First-principles data

1. Cu2O(100) with bridging OH at an areal density of 5.6/nm², standing in for copper's native oxide, reaction Hf(MeCp)2Me(OMe) → Hf(MeCp)2(OMe)* + Me* (Hf(MeCp)2Me(OMe) = methoxo(methyl)bis(methylcyclopentadienyl)hafnium), supercell area of 1.43 nm²: rev-vdW-DF2//r2SCAN+rVV10 (remark: r2SCAN+rVV10 missed its lab check on barriers) reaction barrier from the adsorbed state 1.23 eV, transition-state level, with the zero of energy at the separated reactants 0.30 eV
2. 4H-SiC(0001), otherwise H-terminated, reaction PH2* → PH* + H* (decomposition of an adsorbed fragment; the group's H moves to a surface Si atom that is two bonds from its site) at two neighbouring top atoms (Si-PH2 and bare Si), surface supercell of 0.98 nm²: rev-vdW-DF2//r2SCAN+rVV10 (remark: r2SCAN+rVV10 missed its lab check on barriers) ΔE‡ 0.32 eV, activation energy of the reverse reaction 0.60 eV
3. α-cristobalite SiO2(101) with 4.9 single silanols per nm², reaction O-BCl2* + H → O-BCl* + HCl (ligand's removal by a hydrogen atom; following O-H* + BCl3 → O-BCl2* + HCl; the grafted B is bonded to one O of the surface), 1.63 nm² cell: rev-vdW-DF2//r2SCAN+rVV10 (remark: not checked against measurements) energy barrier measured from the adsorbed state 0.70 eV, ΔE‡ measured from the infinitely separated reactants 0.61 eV, Ea,rev (from adsorbed products) 0.47 eV, maximum uphill energy along the full pathway through desorption, from any state to any later one 0.70 eV
4. Si(100)-(2×1):Cl with one Cl per dimer atom, etch step (*Si)2(*SiCl)SnCl + HCl(g) → (*Si)(*SiCl)SnCl2 + *SiH (HCl breaking the Sn-Si back bond; Sn in place of the reacting Si atom), in-plane cell area of 1.18 nm²: rev-vdW-DF2//r2SCAN+rVV10 (remark: r2SCAN+rVV10 missed its lab check on barriers; a higher saddle may lie on the way; a lower path may exist) activation energy Ea with respect to the adsorbed reactant state 1.47 eV, transition-state energy minus the sum of the isolated reactant energies 1.28 eV, reverse barrier height 1.10 eV, overall Ea (max. rise from any state to a later state) 1.47 eV
5. Cl-terminated monoclinic HfO2(-111) (2.3 terminal and 6.9 bridging Cl nm⁻²), reaction Cl* + BuSH → SBu* + HCl (BuSH = butanethiol), supercell area of 1.31 nm²: HSE06-D3(BJ)//r2SCAN+rVV10 (remark: r2SCAN+rVV10 missed its lab check on barriers; includes the strain of a crowded layer) reaction barrier from the adsorbed state 1.69 eV, transition-state level, with the zero of energy at the separated reactants 1.04 eV
6. uncovered TiN(100) surface, reaction Hf(NEtMe)4 → Hf(NEtMe)3* + NEtMe* (dissociative adsorption), surface supercell of 1.16 nm²: RPBE//r2SCAN+rVV10 (remark: r2SCAN+rVV10 missed its lab check on barriers; crowded by its periodic images; its electronic state is in doubt) energy barrier measured from the adsorbed state 1.07 eV, energetic span of the reaction path (largest rise from any state to a later one) 2.39 eV
7. amorphous Si3N4, surface groups: 4.3 NH2/nm² + 4.3 NH/nm², reaction N-H* + Ru(EtCp)2 → N-Ru(EtCp)* + EtCpH (Ru(EtCp)2 = bis(ethylcyclopentadienyl)ruthenium), supercell area of 1.16 nm²: r2SCAN+rVV10 (remark: this method missed its lab check on barriers; a higher saddle may lie on the way; a lower path may exist; crowded by its periodic images; its edge-sharing tetrahedra may be unusually reactive; one patch of a glass that a learned potential made; the slab has a lower form) reaction barrier from the adsorbed state 2.53 eV
8. otherwise clean Ge(001)-2×1 under −3.0% in-plane strain, reaction H* + H* → H2(g) (recombinative desorption) at neighbouring atoms of two dimers in one row (Ge-H and Ge-H), surface supercell of 2.41 nm²: rev-vdW-DF2//r2SCAN+rVV10 (remark: r2SCAN+rVV10 missed its lab check on barriers; a state with two lone dangling bonds may have a lower, spin-polarized form) ΔE‡ 0.95 eV, Ea,rev (from adsorbed products) 0.52 eV
9. hydroxylated α-Al2O3(0001), with 15.3 bridging OH per nm², reaction O-HfCl3* + H2O → O-HfCl2(OH)* + HCl (co-reactant's ligand exchange; following O-H* + HfCl4 → O-HfCl3* + HCl; the grafted Hf is bonded to one O and two OH of the surface), 1.37 nm² cell: rev-vdW-DF2//r2SCAN+rVV10 (remark: r2SCAN+rVV10 missed its lab check on barriers) energy barrier measured from the adsorbed state 0.70 eV, ΔE‡ measured from the infinitely separated reactants -0.03 eV, Ea,rev (from adsorbed products) 0.15 eV, maximum uphill energy along the full pathway through desorption, from any state to any later one 1.08 eV
10. hydroxylated monoclinic ZrO2(001), with 7.5 bridging OH per nm², reaction O-H* + O-Hf(NEtMe)3* → (O)2Hf(NEtMe)2* + HNEtMe (later ligand exchange; following O-H* + Hf(NEtMe)4 → O-Hf(NEtMe)3* + HNEtMe; the grafted Hf is bonded to two O and one OH of the surface), 1.07 nm² cell: ωB97M-V//r2SCAN+rVV10 (remark: r2SCAN+rVV10 missed its lab check on barriers) ΔE‡ 0.54 eV, Ea,rev (from adsorbed products) 1.40 eV, maximum uphill energy along the full pathway through desorption, from any state to any later one 1.50 eV
11. Cl-terminated Si0.5Ge0.5(001)-(2×1), pseudomorphically strained to Si (−2.0%), reaction GeH4(g) + Cl* → H* + GeH3Cl(g) (exchange with a surface group; the two bonds swap partners) at a surface Si atom, surface supercell of 2.36 nm²: r2SCAN+rVV10 (remark: not checked against measurements; one random arrangement of the alloy) energy barrier measured from the adsorbed state 1.53 eV, ΔE‡ measured from the infinitely separated reactants 1.41 eV, Ea,rev (from adsorbed products) 1.21 eV, maximum uphill energy along the full pathway through desorption, from any state to any later one 1.53 eV
12. clean β2(2×4) reconstruction of GaAs(001), reaction Zn(CH3)2(g) → ZnCH3* + CH3* (dissociative adsorption) at the two atoms of one dimer (bare As and bare As), dimer of the uppermost layer, lateral cell area of 2.55 nm²: HSE06-D3(BJ)//r2SCAN+rVV10 (remark: r2SCAN+rVV10 missed its lab check on barriers; a lower path may exist) energy barrier measured from the adsorbed state 1.71 eV, ΔE‡ measured from the infinitely separated reactants 1.14 eV, activation energy of the reverse reaction 2.06 eV, energetic span of the reaction path (largest rise from any state to a later one) 1.71 eV
13. Ru(0001) (clean surface), reaction SiMe2(tBu)(NMe2) → C8H20NSi* + H* (by C-H scission; SiMe2(tBu)(NMe2) = (tert-butyl)(dimethylamino)dimethylsilane), supercell area of 1.01 nm²: RPBE//r2SCAN+rVV10 (remark: r2SCAN+rVV10 missed its lab check on barriers) reaction barrier from the adsorbed state 0.63 eV, transition-state level, with the zero of energy at the separated reactants 1.58 eV